Calculated properties

r²SCAN+rVV10 gives a slab model of the orthorhombic Pca21 ZrO2 (111) surface (free-standing, 2 cation layers) (P ∥ c, OH⁻(ads) on the P+ face and H⁺(ads) on the P− face, 1 of each per 46 Å² cell) (remark: not checked against measurements; sensitive to the arrangement of H; the k-mesh can miss a band edge) an ionization energy (IE) of the surface toward which the polarization points of 6.55 eV, an ionization energy of the negative polar surface of 6.23 eV, a P+ surface electron affinity of 2.52 eV, a depth of the conduction band minimum below the vacuum level of the negative polar face of 2.20 eV and a calculated VBM–CBM gap (counting any surface states) of 4.03 eV.

ωB97M-V with measured sublimation enthalpies gives the reaction Ru(EtCp)2(g) + 37/3 O3(g) → Ru(s) + 14 CO2(g) + 9 H2O(g) (remark: this method missed its lab check) a reaction enthalpy ΔH at T = 298 K of -102.49 eV.

r2SCAN predicts that AlN (P63mc) (wurtzite phase, under pure shear stress on the (10-10) plane in the [0001] direction) has a ΔV/V0 at shear strain γ = 21% of -0.7 % and a ΔV/V0 at shear strain γ = 24.5% of -1.0 %.

HSE06-D3(BJ)//r²SCAN+rVV10 gives the etch step *Ga + *OH + HF(g) → *Ga-F + H2O(g) (HF turning OH into H2O) on hydroxylated β-Ga2O3(010), with 5.8 terminal OH and 5.8 bridging OH per nm² (1.37 nm² surface cell) (remark: not checked against measurements; a better way to the gas may need less) a desorption energy E_des of the volatile product of 1.04 eV.